Calculated properties

MoCl5 adsorbate on a hydroxylated Y2O3(111) surface (bixbyite structure) with a bridging OH coverage of 3.1 per nm², coverage 0.52 per nm², reacted: split into MoOCl4 (with O from the surface, on Y) and Cl (on Y), 1 Mo-Cl bond opened by rev-vdW-DF2//r²SCAN+rVV10 (remark: not checked against measurements; other products may be lower) => reactive adsorption energy from the gas (negative if exothermic) -4.01 eV
CF2 adsorbed on hydroxylated MgO(111), with 13.1 bridging OH per nm², coverage 1.09 per nm², reacted: split into CHOF (with OH from the surface, unbound) and F (on Mg), 1 C-F bond opened by RPBE-D3//r²SCAN+rVV10 (remark: not checked against measurements; other products may be lower) => reactive adsorption energy from the gas (negative if exothermic) -2.30 eV
SiMe3F adsorbed on bare monoclinic HfO2(-111), coverage 0.76 per nm², reacted: split into SiC3H9 (on O) and F (on Hf), 1 Si-F bond opened by ωB97M-V//r²SCAN+rVV10 (remark: not checked against measurements; other products may be lower) => reactive adsorption energy from the gas (negative if exothermic) -2.33 eV
aniline adsorbed on zinc-blende ZnS(110), with one H2S for each top Zn, a third of them split into SH and H, coverage 0.82 per nm², reacted: its N on 1 Zn, H2S came loose from the slab, and in the surface 1 S-Zn bond opened by r²SCAN+rVV10 (remark: not checked against measurements; other products may be lower) => reactive adsorption energy from the gas (negative if exothermic) -0.82 eV
adsorption of CO2 on Ta-terminated θ-TaN(0001) (bare), coverage 1.12 per nm², reacted: split into O (on Ta) and CO (on Ta), 1 C-O bond opened by r²SCAN+rVV10 (remark: this method missed its lab check; the surface is metastable, as it has a lower form; other products may be lower) => reactive adsorption energy from the gas (negative if exothermic) -5.89 eV
SiHCl3 on the 2×1 Ge(100) surface, each dimer half OH- and half H-terminated, with the OH ends all on one side of the row, coverage 0.78 per nm², reacted: split into SiOHCl3 (with OH from the surface, unbound) and H (on Ge), 1 Si-H bond opened by r²SCAN+rVV10 (remark: not checked against measurements; other products may be lower) => reactive adsorption energy from the gas (negative if exothermic) -1.62 eV
Al(111) with adsorbed XeF2 and no other surface species or termination layer, coverage 0.91 per nm², reacted: split into Xe (unbound) and 2 × F (on Al), 2 Xe-F bonds opened by rev-vdW-DF2 (remark: the same calculation in r2SCAN+rVV10 missed its lab check) => reactive adsorption energy from the gas (negative if exothermic) -6.93 eV
EtOH adsorbed on bare diamond(100), with symmetric dimers (2×1), coverage 0.99 per nm², reacted: split into C2H5O (on C) and H (on C), 1 O-H bond opened by r²SCAN+rVV10 (remark: this method missed its lab check; other products may be lower) => reactive adsorption energy from the gas (negative if exothermic) -3.58 eV
AlMe2(OiPr) adsorbed on bare β-Si3N4(0001), coverage 0.67 per nm², reacted: split into Al (on N), 2 × CH3 (on Si) and C3H7O (on Si), 2 Al-C and 1 Al-O bonds opened by r²SCAN+rVV10 (remark: not checked against measurements; counts from the monomer, though the vapour can be largely dimers; the surface is metastable, as it has a lower form; other products may be lower) => reactive adsorption energy from the gas (negative if exothermic) -7.83 eV
SiMe3(NHSiMe3) adsorbed on bare GaN(10-10), coverage 0.55 per nm², reacted: split into Si2C5H16N (on Ga and N) and CH3 (on Ga), 1 Si-C bond opened by rev-vdW-DF2//r²SCAN+rVV10 (remark: not checked against measurements; other products may be lower) => reactive adsorption energy from the gas (negative if exothermic) -3.16 eV
Hf(NMe2)4 adsorbed on bare tetragonal SrTiO3(001), TiO2-ended, coverage 0.83 per nm², reacted: split into HfC6H18N3 (on O and Ti) and C2H6N (on Ti), 1 Hf-N bond opened by HSE06-D3//r²SCAN+rVV10 (remark: not checked against measurements; the real surface's reconstruction is left out; other products may be lower) => reactive adsorption energy from the gas (negative if exothermic) -5.90 eV